{"formula": "amorphous HfO2 with 6.7 OH per nm²", "case": "reaction O-H* + Hf(MeCp)2Me2 → O-Hf(MeCp)Me2* + MeCpH (Hf(MeCp)2Me2 = dimethylbis(methylcyclopentadienyl)hafnium) at a full inhibitor layer of butanethiol (bound by BuSH + OH* → C4H9S* + H2O; 3.3 per nm²), less one molecule per cell,, 1.19 nm² cell, gas at 10 Pa", "xc": "transition-state theory on ωB97M-V//r2SCAN+rVV10", "remark": "not checked against measurements; an unconfirmed saddle; one patch of a glass that a learned potential made; with estimated vibrations", "log10 of the rate constant of the reaction from the adsorbed state in s⁻¹ (250 °C)": -0.7}